HSE06+D3(BJ) gives tin disulfide (R-3m) a lowest zone-center optical phonon frequency (negative if imaginary) of 27.93 cm^-1.
DFT-r2SCAN predicts that Zr2TaRh (P4/mmm) (on the lattice of Ti2TaRh) has an electronic density of states near the Fermi level (within about 0.2 eV) of 0.736 states/eV per atom, a Fermi velocity averaged over the Fermi surface of 4.674 10⁵ m/s, an intraband plasma frequency ω<sub>p</sub> (isotropic average) of 5.897 eV, an unscreened plasma energy in the basal plane of 6.387 eV, a c-axis unscreened plasma energy of 4.769 eV and a ρ<sub>0λ</sub> averaged over transport directions of 8.261 10⁻¹⁶ Ω m².
HISS predicts that MgZrIrCu (F-43m) has a theoretical E<sub>g</sub> of 0.00 eV.
r²SCAN+D3(BJ) gives Zr<sub>3</sub>S<sub>5</sub>Te (P3m1) (at 1.5 GPa) (remark: without LO-TO splitting) a maximum zone-center phonon frequency (no LO-TO splitting) of 350 cm^-1.
DFT-HSE06 predicts that CoCu<sub>4</sub>Sn (F-43m) (remark: not the ground state) has an electronic density of states near the Fermi level (within about 0.2 eV) of 0.363 states/eV per atom, a spin polarisation in the vicinity of the Fermi level of -9.03 %, a G<sub>H</sub> of 35.74 GPa, an E<sub>VRH</sub> of 96.59 GPa, a single-crystal elastic constant C11 of 153.0 GPa and a single-crystal elastic constant C12 of 85.95 GPa.
DFT-PBEsol gives Sn<sub>3</sub>Ge<sub>2</sub> (Imm2) a shear sound speed (polycrystalline) of 2.148 km s⁻¹ and an elastic Debye temperature θ<sub>D</sub> of 229.5 K.
DFT-PBEsol gives MoPt<sub>2</sub>Ni (P4/mmm) a single-crystal elastic constant C12 of 234.7 GPa, a single-crystal elastic constant C13 of 204.8 GPa, a single-crystal elastic constant C33 of 388.1 GPa, a single-crystal elastic constant C44 of 104.3 GPa, a largest single-site spin moment (m<sub>max</sub>) of 0.812 Bohr magnetons and a polycrystalline Poisson's ratio ν (Hill average) of 0.330.
DFT-HSE06 gives Cd<sub>2</sub>SeS (Cmmm) a theoretical E<sub>g</sub> of 1.93 eV.
DFT-r2SCAN predicts that SrPbHf<sub>2</sub>O<sub>6</sub> (Imm2) (ε_[001] = +1%, uniaxial) has a largest Pb–ligand distance in the first coordination shell of 2.720 Å and a ⟨ε<sub>⊥</sub>⟩ of -0.294 %.
PET-OMAD-S (machine-learned potential) predicts that ZrPdZnIn (Imm2) has a V/N of 17.4 Å³/atom.
PBEsol+DMFT gives Co<sub>5</sub>Al (Cmmm) a largest screened d-shell local moment in the paramagnetic phase of 0.705 Bohr magnetons, a largest unscreened (instantaneous) d-shell local moment of 1.581 Bohr magnetons and a quasiparticle mass enhancement of 2.228.
AM05 gives BePb2S3 (Immm) an electronic density of states near the Fermi level (within about 0.2 eV) of 0.106 states/eV per atom.